Simulation summary

- Se for Si in plane 1 (site 1, with 2 Ti and 4 Si as neighbours) at a contact of amorphous Ti0.50Si0.50 on Si, sample 14: PET-MAD (a learned potential, unrelaxed) segregation energy from the bulk -0.447 eV
- In for Si in plane 3 (site 3, with 4 Si as neighbours) at a contact of amorphous Ti0.50Si0.50 on Si, sample 7: HSE06+SOC segregation energy from the bulk -1.29 eV, shift of the electron barrier 0.317 eV
- a-Ti0.50Si0.50/Si contact sample #1 with Si-site B in the film (site #4, neighbors 7 × Ti, 2 × Si): r2SCAN (VASP, relaxed) segregation energy from the bulk -1.08 eV, shift of the electron barrier -0.116 eV, volume added by the dopant -12.7 Å³
- As in a void on the film side of the a-Ti0.33Si0.67/Si interface (sample 3, site 1, neighbors: 3 Si): PET-MAD (a learned potential, unrelaxed) segregation energy from the bulk 0.82 eV
- Sb-for-Si substitution at plane 5, site 3 (4-fold coordinated by Si) in a-Ni0.50Si0.50-on-Si contact sample 4: HSE06+SOC segregation energy from the bulk -0.606 eV, shift of the electron barrier -1.47 eV
- Se for Si in plane 3 (site 1, with 4 Si as neighbours) at a contact of amorphous Ni0.50Si0.50 on Si, sample 3: PET-MAD (a learned potential, unrelaxed) segregation energy from the bulk -0.4 eV
- sulfur dopant replacing germanium at site 6 of atomic plane 3 (coordinated by 1 Ge and 3 Si) at the interface between Si0.5Ge0.5 and amorphous Ti0.50(Si,Ge)0.50, wide sample 7: r2SCAN (VASP, relaxed, force limit: 0.01) segregation energy from the bulk -1.17 eV, shift of the electron barrier -0.202 eV, volume added by the dopant -0.586 Å³
- As for Ge in the film (site 7, with 8 Ti and 1 Si as neighbours) at a contact of amorphous Ti0.62(Si,Ge)0.38 on Si0.5Ge0.5, sample 1: r2SCAN (our DFT code, unrelaxed) segregation energy from the bulk -1.29 eV, shift of the electron barrier -0.00606 eV